First-principles data

crystal, space group, theory, remark, ω_max(Γ) [cm^-1]
LiF₂H, "P6₃/mmc, hexagonal", DFT-PBEsol, without LO-TO splitting, 2427